Calculated properties

Compound; Space group; System; Method; Remark; Result
orthorhombic Al₂CuMg; Cmcm; (111) surface orientation, [11̄0] transport direction, no grain boundaries, purely diffuse surface scattering; r2SCAN + a Boltzmann size-effect model; "not checked against measurements; its bulk resistivity comes from a calculation that missed its lab check"; "thin-film resistivity at 295 K and 5 nm thickness 24.3 μΩ·cm; thin-film resistivity at 295 K and 10 nm thickness 16.6 μΩ·cm; thin-film resistivity at 295 K and 20 nm thickness 12.4 μΩ·cm"
a-HfO₂/a-Al₂O₃ stack; -; "interstitial H (charge +1; 4.7 Å into the amorphous HfO2 from the interface; nearest its centre are H at 0.0 Å, O at 1.0 Å and O at 1.5 Å) in a stack"; PBEsol on HSE06 geometries; "atoms' shifts narrowly missed their lab check; one small model of the interface"; "defect-induced O 1s BE shift in the initial-state approximation (one atom, 1.0 Å from the defect center) 1.21 eV; defect-induced O 1s BE shift in the initial-state approximation (one atom, 1.5 Å from the defect center) 0.40 eV; defect-induced Hf 4f BE shift in the initial-state approximation (one atom, 2.3 Å from the defect center) 0.29 eV; defect-induced Hf 4f BE shift in the initial-state approximation (one atom, 2.5 Å from the defect center) 0.27 eV; defect-induced O 1s BE shift in the initial-state approximation (one atom, 2.5 Å from the defect center) 0.18 eV; defect-induced O 1s BE shift in the initial-state approximation (one atom, 2.7 Å from the defect center) 0.08 eV"
pair of neutral Cl and Ir atoms in vacuum; -; lowest-energy state found, with respect to the isolated atoms; scalar-relativistic ωB97M-V; not checked against measurements; "two-body interaction energy at 0.7 Å separation 585.4 eV; two-body interaction energy at 0.8 Å separation 353.2 eV; two-body interaction energy at 0.9 Å separation 214.4 eV"
interstitial H in amorphous In-Ga-Zn oxide (In:Ga:Zn = 4:1:1); -; mean over sites, Fermi level at the conduction band minimum, against ½H2; HSE06 (relaxed in HSE06); "a learned potential made the glass; not checked against measurements"; "formation energy at charge +1 -0.91 eV; defect formation energy for q = -1, with only the hydride counted at q = -1 1.26 eV"
NH₂/OH/NH-terminated amorphous Si₂N₂O (1.7, 3.4 and 3.4 groups/nm², respectively); -; reaction N-H* + HfCl4 → N-HfCl3* + HCl, lateral cell area: 1.18 nm²; rev-vdW-DF2//r2SCAN+rVV10; "r2SCAN+rVV10 missed its lab check on barriers; a lower path may exist; includes a surface proton's move; its edge-sharing tetrahedra may be unusually reactive; one patch of a glass that a learned potential made; the slab has a lower form"; E_a from the adsorbed state 1.60 eV
pair of neutral Fe and Ag atoms in vacuum; -; iron projectile, silver target at rest, energies in the laboratory system, classical scattering by the repulsive branch of the lowest state identified; scalar-relativistic r2SCAN; not checked against measurements; "S_n at 152 eV 278 eV Å²; S_n at 455 eV 516 eV Å²; S_n at 1518 eV 951 eV Å²; S_n at 4553 eV 1540 eV Å²"
bare TiN(100); -; "reaction [C2H5O]* + Ru(EtCp)(dmpd) → dmpd* + [C2H5O]Ru(EtCp) (Ru(EtCp)(dmpd) = (2,4-dimethylpentadienyl)(ethylcyclopentadienyl)ruthenium) at a full inhibitor layer of ethanol (bound by EtOH → C2H5O* + ½ H2; 6.7 per nm²), 1.78 nm² cell, gas at 10 Pa"; transition-state theory on rev-vdW-DF2//r2SCAN+rVV10; "not checked against measurements; from a constrained structure, not a true saddle; its electronic state is in doubt; with estimated vibrations"; log k (base 10, k in s⁻¹) for the surface reaction from the adsorbed state at 250 °C -50.4
Ge(100)-(2×1) with two H per dimer, one on each dimer atom; -; (dimethylamino)trimethylsilane adsorbed, lateral cell area: 1.28 nm²; HSE06-D3(BJ)//r2SCAN+rVV10; not checked against measurements; molecular adsorption energy, E(surface + molecule) − E(surface) − E(molecule) -0.59 eV